Simulation summary

crystal  case  theory  remark  initial-state chemical shift of the In 1s binding energy from its mean in the defect-free film [eV]  initial-state ΔBE(In 1s) vs. the same atom without the defect [eV]
amorphous In2O3  In atom (bonded to 6 O; 2.76 Å from the defect) at interstitial H (charge -1; as H on metal; nearest metals In at 1.7 Å, In at 2.2 Å, In at 2.6 Å, In at 2.8 Å and In at 2.9 Å)  DFT (r2SCAN)  not checked against measurements; a learned potential made the glass; usually not the lowest form at this charge; without the cell's charged background, about 0.2 eV higher per unit of positive charge; with the core hole its sign may differ  -0.35  -0.04